Computed values

| formula | space group | system | theory | spin population summed over all Ni atoms [electrons] | spin population summed over all O atoms [electrons] | spin population summed over all Ti atoms [electrons] |
|---|---|---|---|---|---|---|
| anatase TiO2 | I4_1/amd | Ni dopant on a Ti site, spin-1/2 center with net charge -1 and nearly D_2d geometry | PBEsol on HSE06 geometries | 0.72 | 0.18 | 0.09 |